Simulation summary

| formula | space group | functional | R(450 nm) [%] | R(550 nm) [%] | R(633 nm) [%] | R(650 nm) [%] |
|---|---|---|---|---|---|---|
| Mo8VTa3 | Immm | r2SCAN | 58 | 56 | 57 | 58 |